DFT results

HSE03+SOC predicts that Ga2Al2N3Sb (Cm) has a calculated band gap of 0.0 eV.
DD-r2SCANH gives Cs2SrSn2Se2S2 (C2/m, monoclinic) a calculated band gap of 2.1 eV.
TASK predicts that GaIn2AlN4 (Cmmm, orthorhombic) has a calculated band gap of 1.8 eV.
optB86b-vdW+U gives CuAlTe2 (I-42d) (-2.4% biaxial strain in the (001) plane, other dimensions held) a calculated band gap of 1.7 eV. Experimentally, unstrained CuAlTe2 (I-42d) has a band gap of 2.06 eV.